Simulation summary

We ran mBJ on ordered Si$_{0.5}$Ge$_{0.5}$O$_2$ (I$\bar{4}$, #82) and found that its onset of the high-absorption region (α ≥ 10/μm) is 8.682 eV, its optical reflectance for 589 nm light is 2.852 %, its refractive index n (λ = 589 nm) is 1.406, its imaginary refractive index (589 nm) is 0.000, its refractive index n (λ = 193 nm) is 1.496 and its imaginary refractive index (193 nm) is 0.000.